Computed values

Compound; Space group; Functional; Remark; Volume [Å³ per atom]
PtSe2O8; C2/m; r2SCAN+D3(BJ); doubtful: it relaxed to a cell whose proportions differ from the given one's by over 8%; 14.1
Zn7Sb; P-6m2; DFT-LDA; -; 16.1